Sc2ZnAl (space group P4/mmm) by PET-OMAD-S (machine-learned potential) -> elastic constant C44 78.41 GPa, Poisson's ratio (Hill average) 0.249, longitudinal speed of sound in a polycrystal 5.732 km/s, transverse speed of sound in a polycrystal 3.312 km/s, elastic Debye temperature 414.6 K
hexagonal BaMgAu (space group P-6m2) by PET-OMAD-S (machine-learned potential) -> elastic constant C44 11.78 GPa, Poisson's ratio (Hill average) 0.376